Compound	Theory	Remark	n (λ = 1550 nm)
amorphous Si36As22Ga9Se33	r2SCAN with HSE06's shift	a learned potential made the glass	2.900
amorphous Se49Sb33As18	r2SCAN with HSE06's shift	a learned potential made the glass	3.527
amorphous Te45S35P15Ge5	r2SCAN with HSE06's shift	a learned potential made the glass	3.314